| Formula | Symmetry | Case | Functional | Result | experiment |
|---|---|---|---|---|---|
| SmBi9 | P2/m | no spin | r2SCAN+rVV10 | density 10.01 g/cm³; states at Fermi level 0.374 per eV per atom | - |
| tin monoxide (SnO) | P31c, trigonal | - | r2SCAN+rVV10 | bulk modulus 46 GPa | SnO (P4/nmm): bulk modulus 35 GPa |
| In3SbSe2 | I4/mmm, tetragonal | (001) facet | r2SCAN+rVV10 | surface energy 0.48 J/m² | - |
| Hf4WO11 | C2 | - | HSE06 hybrid DFT | volume 14.9 Å³ per atom | - |
| Sr2LaMgIr | P4/mmm, tetragonal | - | r2SCAN meta-GGA | width of the hyperbolic range of photon energy 0.00 eV; chroma C* 7; lightness L* 77; redness a* 6; yellowness b* 3; least plasma energy over polarisations 2.87 eV | - |
| MgSb2I2 | R-3m | carriers: electrons | HSE06 with spin-orbit coupling where it matters, at 300 K | density-of-states mass of the electrons in HSE06 2.06 mₑ | - |
| HfTeS | P2/m, monoclinic | temperature: 600, bands: hse06, doping: 20 | Boltzmann transport in two models of scattering (r2SCAN's bands fitted to HSE06's, with spin-orbit coupling) | two-signed Seebeck coefficient at 600 K 91 μV/K | - |
| indium monosulfide (InS) | C2/m, monoclinic | - | r2SCAN meta-GGA | formation energy -0.66 eV per atom | InS (Pnnm): formation enthalpy -140.6 kJ/mol (298 K) |